When rhombohedral InScZnO4 [#160] (+1% biaxial strain parallel to (0001)) is calculated with optB86b-vdW, the directionally averaged hole effective mass (harmonic mean) is 2.278 m₀. When LaNbO4 [I41/amd] (on the lattice of LuNbO4) is calculated with WC (remark: doubtful), the directionally averaged hole effective mass (harmonic mean) is 1.397 m₀. When monoclinic Mg5VO6 [#12] is calculated with MVS (remark: doubtful), the directionally averaged hole effective mass (harmonic mean) is 5.549 m₀. We ran rSCAN on hexagonal Ba9Te2SeC9 [#189] and found that its directionally averaged hole effective mass (harmonic mean) is 1.642 m₀. When monoclinic NbOI2 [#12] is calculated with LDA (remark: doubtful), the directionally averaged hole effective mass (harmonic mean) is 1.566 m₀. We ran r²SCAN on monoclinic Rb2Ga2As2O [#12] (remark: doubtful) and found that its directionally averaged hole effective mass (harmonic mean) is 0.404 m₀. When MgIn2Se2Te2 [C2] is calculated with LDA (remark: doubtful), the directionally averaged hole effective mass (harmonic mean) is 0.250 m₀. When La4Ti3O12 [R-3] (-3% biaxial strain in the (11-20) plane, other dimensions held) is calculated with r²SCAN, the directionally averaged hole effective mass (harmonic mean) is 1.181 m₀ and the mean biaxial stress (tension positive) is -13.34 GPa. We ran GGA-PBEsol on rhombohedral Ni3ZnO7 [#148] (-1% biaxial strain parallel to (0001)) (remark: doubtful) and found that its directionally averaged hole effective mass (harmonic mean) is 5.593 m₀. We ran optPBE-vdW on tetragonal PbZnS2 [#122] and found that its directionally averaged hole effective mass (harmonic mean) is 0.987 m₀. When triclinic C17H15NO4 [#1] (+1% biaxial strain parallel to (001)) is calculated with r2SCAN+D3(BJ) (remark: doubtful), the directionally averaged hole effective mass (harmonic mean) is 6.075 m₀. When orthorhombic CTe2 [#60] (0.5 GPa) is calculated with r2SCAN+D3(BJ) (remark: doubtful), the directionally averaged hole effective mass (harmonic mean) is 0.325 m₀. When triclinic C5H10N2O7P2 [#2] (6 GPa) is calculated with r2SCAN+D4, the directionally averaged hole effective mass (harmonic mean) is 2.847 m₀. When orthorhombic SrMgLa2O5 [#71] is calculated with r²SCAN, the directionally averaged hole effective mass (harmonic mean) is 1.541 m₀. We ran HSE06+D3(BJ) on monoclinic C6H2F4O2 [#14] (remark: doubtful) and found that its directionally averaged hole effective mass (harmonic mean) is 3.314 m₀. We ran GGA-PBEsol on a 2D slab of SnS2 (+2.4% equibiaxial in-plane strain) and found that its directionally averaged hole effective mass (harmonic mean) is 0.491 m₀, its strain energy is 11.70 meV atom⁻¹ and its mean in-plane 2D stress (positive = tensile) is 1.978 N/m. We ran r²SCAN on trigonal SnGeIn2O5 [#156] and found that its directionally averaged hole effective mass (harmonic mean) is 1.037 m₀. We ran rev-vdW-DF2 on SnO [Pmn21] (+5.4% shear strain between [001] and [010]) and found that its directionally averaged hole effective mass (harmonic mean) is 0.881 m₀, its strain energy is 2.258 meV atom⁻¹ and its shear stress is 0.693 GPa. We ran GGA-PBEsol on rhombohedral BaGa2P2O7 [#155] (remark: doubtful: the cell's symmetry or starting geometry may have kept it from a lower structure) and found that its directionally averaged hole effective mass (harmonic mean) is 1.191 m₀. We ran MS-PBEl on tetragonal CHN [#107] (2 GPa) (remark: doubtful) and found that its directionally averaged hole effective mass (harmonic mean) is 2.381 m₀. We ran AM05 on CdSiF6 [R-3] (remark: doubtful) and found that its directionally averaged hole effective mass (harmonic mean) is 3.167 m₀. We ran optB88-vdW on triclinic C5H7N11O6 [#2] (remark: doubtful) and found that its directionally averaged hole effective mass (harmonic mean) is 5.173 m₀. We ran BLYP on NaBaTiBiO6 [F-43m] (+1% biaxial strain in the (001) plane, other dimensions held) (remark: doubtful) and found that its directionally averaged hole effective mass (harmonic mean) is 1.400 m₀. When wurtzite ZnTe is calculated with GGA-PBEsol, the directionally averaged hole effective mass (harmonic mean) is 0.225 m₀. Measurements on ZnTe (phase not stated) find a hole mass of 0.6 m_e (directional geometric average mass).